B on N's site in free-standing monolayer h-BN by r2SCAN+rVV10 → preferred charge state when the Fermi level lies at the middle of the band gap 0.00 e
InGaZnO₄ in a low-density amorphous state at 5.24 g/cm³, O atom (bonded to 1 In, 1 Ga and 1 Zn; 3.74 Å from the defect) (the higher in coupling of 2 such) at an O vacancy holding one H (charge +1; as H on metal; the missing O was bonded to 1 Ga and 2 Zn; nearest metals Ga at 1.9 Å, Zn at 2.1 Å, Zn at 2.2 Å, Zn at 3.0 Å and Ga at 3.0 Å) by r2SCAN (remark: such values missed their lab check; a learned potential made the glass; includes a lasting rearrangement of the glass) → ¹⁷O quadrupolar coupling constant C_Q 5.03 MHz, asymmetry parameter of the nuclear quadrupole interaction 0.75
formation of the CF₃CO⁺/OH⁻ ion pair in electron collisions with free CF₃COOH molecules, parent molecule: trifluoroacetic acid by B2GP-PLYP-D3(BJ)//ωB97X-D3(BJ) (remark: not checked against measurements) → 0 K thermochemical threshold energy 11.44 eV
aluminum at the symmetric [-111] tilt boundary Σ13 (431) of bcc molybdenum, substitutional (Mo replaced), solute loading 0.99 atoms per nm² by LAK + Landauer transport (remark: the same calculation in r2SCAN missed its lab check on pure metals' clean boundaries; may not be converged) → change in specific resistance relative to the clean grain boundary 0.079 fΩ m², AR 0.942 fΩ m², average probability of electron reflection 51.8 %, Landauer conductance per unit area 0.5497 ×10¹⁵ S/m²